First-principles data

PET-OMat-S (machine-learned potential) gives rhombohedral TiNb4C5 [#166] a lowest ω_opt(Γ) (< 0 if imaginary) of 99.32 cm⁻¹.

GFN1-xTB (tight binding) predicts that Al3Ga2P2As3 [Cm] has a lowest ω_opt(Γ) (< 0 if imaginary) of 59.66 cm⁻¹.

HSE06 predicts that WMn2Zn [P4/mmm] (remark: doubtful) has a lowest ω_opt(Γ) (< 0 if imaginary) of 133.2 cm⁻¹.

PET-OMat-S (machine-learned potential) gives hexagonal GaCoMoC [#187] a lowest ω_opt(Γ) (< 0 if imaginary) of 77.60 cm⁻¹.

PBEsol gives rhombohedral Bi2CaLi2Na2 [#166] a lowest ω_opt(Γ) (< 0 if imaginary) of 53.57 cm⁻¹.

PET-OMAD-S (machine-learned potential) gives orthorhombic LiLaSrSTe2 [#63] a lowest ω_opt(Γ) (< 0 if imaginary) of 46.72 cm⁻¹.

rVV10 predicts that In7GaSe5S3 [P3m1] has a lowest ω_opt(Γ) (< 0 if imaginary) of 11.54 cm⁻¹.

PET-OMat-S (machine-learned potential) gives orthorhombic IrMoNb2O8 [#44] a lowest ω_opt(Γ) (< 0 if imaginary) of 77.16 cm⁻¹.

MACE-MPA-0 (machine-learned potential) predicts that Cu5Au2Al [I4/mmm] has a lowest ω_opt(Γ) (< 0 if imaginary) of 60.35 cm⁻¹.

PBEsol predicts that orthorhombic Ir6NbTi5 [#71] has a lowest ω_opt(Γ) (< 0 if imaginary) of 64.88 cm⁻¹.

PBEsol predicts that tetragonal Pt9CoW2 [#123] has a lowest ω_opt(Γ) (< 0 if imaginary) of 61.80 cm⁻¹.

r2SCAN predicts that orthorhombic Co3NP [#63] has a lowest ω_opt(Γ) (< 0 if imaginary) of 131.1 cm⁻¹.